amorphous InGaZnO4 of low density (5.53 g/cm³), O atom (neighbours Ga at 1.83 Å (which has 4 O), Ga at 1.92 Å (4 O), In at 2.06 Å (5 O); 1.38 Å from the defect) at an O vacancy (charge +2; the missing O was bonded to 1 In, 2 Ga and 1 Zn; nearest metals Ga at 2.1 Å, Ga at 2.2 Å, In at 2.5 Å, Zn at 2.8 Å and Ga at 3.7 Å), 1 eV broadening, energy scale calibrated to ZnO's measured peak
functional: LAK with a full core hole on r2SCAN geometries
remark: such values missed their lab check; a learned potential made the glass
X-ray absorption onset E$_{onset}$ at the O K edge (0.25 Mb criterion): 532.14 eV
O K-edge XAS intensity-weighted average energy (IWAE, 528–548 eV): 539.09 eV
X-ray absorption peak energy E$_p$ (O K edge, 1st of 5 peaks): 533.8 eV
O K-edge absorption peak energy (2nd of 5 peaks): 536.6 eV
O K-edge XAS peak energy E$_{peak}$ (3rd of 5): 538.4 eV
location of the 4th of 5 maxima in the O K-edge absorption cross-section: 544.2 eV

oxygen vacancy in 1:1:2 amorphous In-Ga-Zn oxide (In:Ga:Zn cation ratio), realization no. 7 of the 162-atom cell
functional: HSE06
remark: a learned potential made the glass; not checked against measurements; corrected for the glass's own relaxation
migration energy for long-range transport measured from the global-minimum site, charge state +2: 1.49 eV

near-interface oxygen vacancy in a-Al$_2$O$_3$/a-InGaZnO$_4$, 1.4 Å into the amorphous Al2O3 from interface 2, total charge +1, reaction: H in the O vacancy → the vacancy + H on a nearby anion
functional: HSE06
remark: one path at one site in one model; may include a change elsewhere in the stack; the products have a lower arrangement; not checked against measurements
ΔE = E$_{final}$ − E$_{initial}$: 1.30 eV

surface-fluorinated wurtzite ZnO(10$\bar{1}$0), θ(F) = 11.9 nm⁻², ligand transfer F* + BCl3 → Cl* + BFCl2, which hands Cl to a top Zn atom (originally bonded to 4 F and 1 O), 1.34 nm² surface cell
functional: rev-vdW-DF2//r2SCAN+rVV10
remark: r2SCAN+rVV10 missed its lab check on barriers; a higher saddle may lie on the way; no saddle was found; the surface is metastable, as it has a lower form
overall energy barrier, desorption included (largest energy rise from any state to any later state): 0.28 eV

gas-phase dissociative electron attachment e⁻ + MoO2(OEt) → MoO(OEt)⁻ + O
functional: CCSD(T)//ωB97X-D3(BJ)
remark: not checked against measurements; some of this molecule's thresholds have a large triples correction
thermodynamic threshold (T = 0 K): 5.42 eV

MoF$_6$(ads) on H-precovered Mo(321) with an H areal density of 10.8 × 10^14 cm⁻², surface cell area 1.11 nm²
functional: r2SCAN+rVV10//rev-vdW-DF2
remark: the same calculation in rev-vdW-DF2 missed its lab check on clean surfaces; an adsorbed state may be short-lived; a ligand has nearly left the adsorbed molecule
binding energy to the surface (negative if bound): -3.16 eV

C14 Laves phase Na2Ba in P63/mmc, r2SCAN structure
functional: r2SCAN + Boltzmann transport with a constant mean free path
remark: not checked against measurements; a lower, magnetic state may exist
orbital magnetoresistance with the field perpendicular to the current (three-axis average, field × mean free path = 100 T nm): 6.0 %
orbital magnetoresistance with the field perpendicular to the current (three-axis average, field × mean free path = 1000 T nm): 120 %
longitudinal orbital MR ratio [ρ(B) − ρ(0)]/ρ(0) at Bℓ = 100 T nm, three-axis mean: 2.5 %
longitudinal orbital MR ratio [ρ(B) − ρ(0)]/ρ(0) at Bℓ = 1000 T nm, three-axis mean: 26 %

isolated Mn⁰–Pd⁰ atom pair, lowest potential curve found, separated-atom asymptote set to zero
functional: scalar-relativistic r2SCAN
remark: not checked against measurements
interatomic potential at 0.25 Å: 11652.9 eV
interatomic potential at 0.3 Å: 7489.9 eV
interatomic potential at 0.35 Å: 5029.5 eV
interatomic potential at 0.4 Å: 3501.9 eV
interatomic potential at 0.45 Å: 2507.9 eV
interatomic potential at 0.5 Å: 1846.0 eV